We ran HSE on Ti on Hf's site next to Y on Zr's site in HfZrO4 [Pc] (an ordered alloy) and found that its (-/0) defect level above the top of the valence band is 0.70 eV, its (-/0) defect level below the bottom of the conduction band is 4.88 eV, its (2-/-) defect level above the top of the valence band is 3.91 eV, its (2-/-) defect level below the bottom of the conduction band is 1.68 eV, its (3-/2-) defect level above the top of the valence band is 5.29 eV and its (3-/2-) defect level below the bottom of the conduction band is 0.29 eV. When P on the S site in zinc-blende cadmium(II) sulfide [F-43m] is calculated with r²SCAN with HSE06 band edges, the (+/2+) defect level above the top of the valence band is 0.34 eV, the (+/2+) defect level below the bottom of the conduction band is 1.77 eV, the (-/0) defect level above the top of the valence band is 0.97 eV and the (-/0) defect level below the bottom of the conduction band is 1.14 eV. Experimentally, CdS (P63mc) has a defect level above the valence band of 0.13 eV (for P, acceptor, activation energy, P-ion-implanted n-type CdS, residual damage) and a defect level above the valence band of 600 meV (for P, acceptor, deeper of two levels). When the Se vacancy in ScSbSe3 [R3m] (Wyckoff site 3a, x = 0, y = 0, z = 0.82) is calculated with r²SCAN+rVV10 with HSE06 band edges (remark: further charges may be stable), the (2-/2+) defect level above the top of the valence band is 0.06 eV and the (2-/2+) defect level below the bottom of the conduction band is 1.18 eV. We ran HSE on interstitial O in Bi2TeO6 [P21/c] and found that its (+/2+) defect level above the top of the valence band is 0.50 eV, its (+/2+) defect level below the bottom of the conduction band is 4.41 eV, its (0/+) defect level above the top of the valence band is 1.62 eV, its (0/+) defect level below the bottom of the conduction band is 3.29 eV, its (2-/0) defect level above the top of the valence band is 2.59 eV and its (2-/0) defect level below the bottom of the conduction band is 2.33 eV. We ran r²SCAN with HSE06 band edges on La on Sr's site in scheelite-type SrMoO4 [I41/a] (remark: further charges may be stable) and found that its (0/+) defect level above the top of the valence band is 4.01 eV and its (0/+) defect level below the bottom of the conduction band is 1.23 eV. When a Te antisite on the Ga site in defect chalcopyrite zinc gallium telluride [I-4] (2c position, (x, y, z) = (0, 0.5, 0.25)) is calculated with r²SCAN+rVV10 with HSE06 band edges, the (3-/2-) defect level above the top of the valence band is 1.74 eV and the (3-/2-) defect level below the bottom of the conduction band is 0.06 eV. We ran r²SCAN with HSE06 band edges on Mg on the Cu site in stannite Cu2HgSnS4 and found that its (0/+) defect level above the top of the valence band is 0.69 eV and its (0/+) defect level below the bottom of the conduction band is 0.00 eV. When the O vacancy in LiHo3Ge2O8F2 [C2/c] (8f site, fractional coordinates 0.23, 0.41, 0.67) is calculated with r²SCAN with HSE06 band edges (remark: further charges may be stable; 4f levels left out), the (0/2+) defect level above the top of the valence band is 2.88 eV and the (0/2+) defect level below the bottom of the conduction band is 3.30 eV. We ran HSE on interstitial Se in ordered ZnSe0.5S0.5 [P-4m2] and found that its (+/2+) defect level above the top of the valence band is 0.32 eV, its (+/2+) defect level below the bottom of the conduction band is 2.44 eV, its (0/+) defect level above the top of the valence band is 0.56 eV and its (0/+) defect level below the bottom of the conduction band is 2.20 eV. When a Cu antisite on the In site in CuInGeSe4 [I-4] is calculated with HSE, the (2-/-) defect level above the top of the valence band is 0.99 eV and the (2-/-) defect level below the bottom of the conduction band is 0.75 eV. When H in an interstitial position in ordered Mg0.5Zn0.5S [Pmc21] is calculated with DD-RSH-CAM, the (-/+) defect level above the top of the valence band is 2.96 eV and the (-/+) defect level below the bottom of the conduction band is 1.84 eV. When Al on the Mg site complexed with N on the O site in MgO (magnesium monoxide) is calculated with HSE, the (+/2+) defect level above the top of the valence band is 0.54 eV, the (+/2+) defect level below the bottom of the conduction band is 6.00 eV, the (0/+) defect level above the top of the valence band is 1.77 eV and the (0/+) defect level below the bottom of the conduction band is 4.77 eV. When P on the Se site in CsAs2Se3 [Pnma] (Wyckoff position 8d at (0.14, 0.01, 0.85)) is calculated with r²SCAN+rVV10 with HSE06 band edges, the (+/3+) defect level above the top of the valence band is 0.33 eV, the (+/3+) defect level below the bottom of the conduction band is 1.75 eV, the (-/0) defect level above the top of the valence band is 0.87 eV and the (-/0) defect level below the bottom of the conduction band is 1.21 eV. When the Se vacancy in Sr2Si2Se5 [P21/c] (site multiplicity 4, Wyckoff letter e, coordinates 0.09 0.08 0.94) is calculated with HSE (remark: further charges may be stable), the (0/2+) defect level above the top of the valence band is 0.76 eV, the (0/2+) defect level below the bottom of the conduction band is 2.09 eV, the (2-/0) defect level above the top of the valence band is 2.42 eV and the (2-/0) defect level below the bottom of the conduction band is 0.43 eV. When O on Si's site in Sr3SiO [Pnma] is calculated with r²SCAN+rVV10 with HSE06 band edges (remark: further charges may be stable), the (0/+) defect level above the top of the valence band is 0.38 eV and the (0/+) defect level below the bottom of the conduction band is 0.32 eV. We ran HSE on H in an interstitial position in Bi(BF4)3 [P63/m] and found that its (-/+) defect level above the top of the valence band is 5.59 eV and its (-/+) defect level below the bottom of the conduction band is 2.36 eV. When F on S's site in BiScS3 [P21/m] (site 2e at 0.52 0.25 0.36) is calculated with HSE, the (0/+) defect level above the top of the valence band is 1.80 eV and the (0/+) defect level below the bottom of the conduction band is 0.01 eV. We ran HSE on F on the Te site in platinum tin telluride (PtSnTe) [Pca21] (remark: further charges may be stable) and found that its (0/+) defect level above the top of the valence band is 0.17 eV and its (0/+) defect level below the bottom of the conduction band is 0.00 eV. We ran HSE on a K antisite on the Er site in potassium erbium scandium oxide (K4Er3ScO8) [R-3m] (remark: further charges may be stable; 4f levels left out) and found that its (2-/-) defect level above the top of the valence band is 1.20 eV and its (2-/-) defect level below the bottom of the conduction band is 4.30 eV. When Si on the Ga site in MgGa2Se2S2 [R-3m] is calculated with DD-RSH-CAM (remark: further charges may be stable), the (-/+) defect level above the top of the valence band is 2.70 eV and the (-/+) defect level below the bottom of the conduction band is 0.29 eV. When N on the O site complexed with Ta on the Hf site in monoclinic hafnium dioxide [P21/c] is calculated with r²SCAN, the (0/3+) defect level above the top of the valence band is 0.63 eV, the (-/0) defect level above the top of the valence band is 4.30 eV and the (2-/-) defect level above the top of the valence band is 4.62 eV. When the S vacancy in lutetium gallium sulfide (Lu5GaS9) [P-1] (Wyckoff position 2i (0.09, 0.98, 0.81)) is calculated with DD-RSH-CAM (remark: further charges may be stable), the (+/2+) defect level above the top of the valence band is 2.13 eV, the (+/2+) defect level below the bottom of the conduction band is 1.17 eV, the (0/+) defect level above the top of the valence band is 2.80 eV and the (0/+) defect level below the bottom of the conduction band is 0.50 eV. We ran HSE on the O vacancy in Sr2Sc2(B2O5)(BO3)2 [P-1] (Wyckoff position 2i (0.04, 0.24, 0.56)) and found that its (0/2+) defect level above the top of the valence band is 3.89 eV, its (0/2+) defect level below the bottom of the conduction band is 2.57 eV, its (-/0) defect level above the top of the valence band is 5.49 eV, its (-/0) defect level below the bottom of the conduction band is 0.97 eV, its (2-/-) defect level above the top of the valence band is 5.71 eV and its (2-/-) defect level below the bottom of the conduction band is 0.75 eV. We ran r²SCAN+rVV10 with HSE06 band edges on a Se antisite on the Mo site in ordered W0.5Mo0.5Se2 [Cmm2] (remark: further charges may be stable) and found that its (-/0) defect level above the top of the valence band is 0.72 eV, its (-/0) defect level below the bottom of the conduction band is 0.78 eV, its (2-/-) defect level above the top of the valence band is 1.26 eV and its (2-/-) defect level below the bottom of the conduction band is 0.23 eV.